Calculated properties

DFT (r2SCAN) predicts that orthorhombic Sc3Mg2Cu2 in Cmmm has a colour CIELAB (L*) of 80, a colour CIELAB (a*) of 0.00, a colour CIELAB (b*) of 4 and a colour CIELAB (C*) of 4.
DFT (r2SCAN) gives orthorhombic Sc3Pd3In2Sn in Amm2 an electrons per atom (filled shells, Sc 3d) of 1.7, a band centre from the Fermi level (filled shells, Sc 3d) of -1.98 eV, an electrons per atom (filled shells, Pd 4d) of 9.3, a band centre from the Fermi level (filled shells, Pd 4d) of -3.50 eV, an electrons per atom (filled shells, In 5s) of 1.2 and a band centre from the Fermi level (filled shells, In 5s) of -5.98 eV.
r2SCAN+rVV10 predicts that TlCePdSe3 in P21/m has an interband ε2 (3 eV) of 7.0 and an interband ε2 (5 eV) of 8.0.
DFT (r2SCAN) gives orthorhombic ScCoGe3 in Cmmm an electrons per atom (filled shells, Ge 4p) of 2.9 and a band centre from the Fermi level (filled shells, Ge 4p) of -3.75 eV.
r2SCAN+U predicts that CaFeTi(PO4)3 in R3c has a shear modulus of 60.1 GPa, a Young's modulus of 157 GPa, a Poisson ratio of 0.31, a density of 3.08 g/cm³, a hydrostatic bulk modulus of 135 GPa and a universal anisotropy index of 0.03.
DFT (r2SCAN) predicts that orthorhombic Ca2Pd4Al3 in Cmce has a resistivity times mean free path along worst axis of 22.2 ×10⁻¹⁶ Ω m².
r2SCAN + SOC gives YSc3(BO3)4 in P-1 a valence spin splitting of 0.00 meV, a valence spin splitting coefficient α of 0.00 eV Å, a conduction spin splitting of 0.00 meV and a conduction spin splitting coefficient α of 0.00 eV Å.
DFT (r2SCAN) predicts that LaMgZnAl in F-43m has an electrons per atom (filled shells, Al 3p) of 2.5 and a band centre from the Fermi level (filled shells, Al 3p) of -2.01 eV.
r2SCAN+rVV10 shifted to the HSE06 gap gives triclinic C12H24Cl4CuN6O8S2 in P-1 an onset of direct absorption at 1 per μm of 4.89 eV, a calculated onset above band gap of 1.70 eV, an onset of direct absorption at 10 per μm of 5.03 eV, a direct absorption at 589 nm of 0.00 per μm and an efficiency of an ideal solar cell 0.5 μm thick by direct absorption of 0.1 %.
r2SCAN+rVV10 gives monoclinic Y4GeSb2As in P2/m a states at Fermi level with spin-orbit coupling of 0.35 per eV per atom.
DFT (r2SCAN) gives tetragonal TiCu5Zn2 in I4/mmm an interband ε2 (0.5 eV) of 62, an interband ε2 (0.75 eV) of 42, an interband ε2 (1 eV) of 35, an interband ε2 (1.25 eV) of 34, an interband ε2 (1.5 eV) of 23 and an interband ε2 (2 eV) of 23.
DFT (r2SCAN) predicts that Nb8Pt in I4/mmm has an interband ε2 (0.5 eV) of 121, an interband ε2 (0.75 eV) of 84, an interband ε2 (1 eV) of 59, an interband ε2 (1.25 eV) of 51, an interband ε2 (1.5 eV) of 39 and an interband ε2 (2 eV) of 26.
hybrid DFT (HSE06) gives tetragonal AgCdF4 in I4/mcm a calculated least direct gap of 3.12 eV.
r2SCAN+U predicts that Lu2MgCrO6 in P-1 has a largest spin moment within a sphere of 1.68 μB.
DFT (r2SCAN) predicts that tetragonal YCrMnSi2 in I-4m2 has a plasma frequency of 2.28 eV, a rms Fermi velocity of 3.16 ×10⁵ m/s, a resistivity times mean free path of 31.3 ×10⁻¹⁶ Ω m², a lowest plasma frequency of 2.20 eV, a highest plasma frequency of 2.43 eV and a resistivity times mean free path along best axis of 26.7 ×10⁻¹⁶ Ω m².
hybrid DFT (HSE06) gives orthorhombic Sr2MgS3 in Pnma a calculated band gap of 3.55 eV.